We ran r²SCAN+U on F2Mn7O6 (P2/m) and found that its magnetization M is 0.00 Bohr magnetons per atom.